Simulation summary

1. wurtzite gallium nitride, Li(i) center: r²SCAN with HSE06 band edges (+/0) CTL above the VBM 3.17 eV, (+/0) CTL below the CBM 0.03 eV